We ran r2SCAN meta-GGA on Nb5Pt (space group Cmmm, orthorhombic) and found that its density of states within about 0.2 eV of the Fermi level is 0.766 states/eV per atom, its shear modulus (Hill average) is 67.88 GPa, its Young's modulus (Hill average) is 182.8 GPa, its Poisson's ratio (Hill average) is 0.347, its longitudinal speed of sound in a polycrystal is 5.255 km/s and its transverse speed of sound in a polycrystal is 2.544 km/s.

We ran vdW-DF-cx on Al3Ge (space group Fm-3m) (remark: doubtful: the k-mesh, or the interpolation on it, may be too coarse) and found that its density of states within about 0.2 eV of the Fermi level is 0.392 states/eV per atom and its mean Fermi velocity is 12.11 10⁵ m/s.

We ran DFT-LDA on Sc2CrAuC (space group P4/mmm, tetragonal) (external pressure of 4 GPa) and found that its density of states within about 0.2 eV of the Fermi level is 0.778 states/eV per atom, its spin polarisation near the Fermi level is -8.30 % and its largest spin moment on one atom is 1.523 μB.

When ZrGaGe2 (space group I4/mmm) is calculated with r2SCAN meta-GGA, the density of states within about 0.2 eV of the Fermi level is 0.547 states/eV per atom and the mean Fermi velocity is 5.052 10⁵ m/s.